DFT results

Compound & Space group & Theory & Transverse speed of sound in a polycrystal [km/s] & Elastic Debye temperature [K] \\
\hline
ordered Cs$_{0.75}$K$_{0.25}$Cl & Pm$\bar{3}$m, No. 221 & PET-OMAD-S (machine-learned potential) & 1.494 & 146.2 \\